| crystal | space group | theory | average Hf-site bond length (8 nearest neighbors) [angstrom] |
|---|---|---|---|
| Hf2HgI2Br2 | C2/m | DFT (r2SCAN) | 2.922 |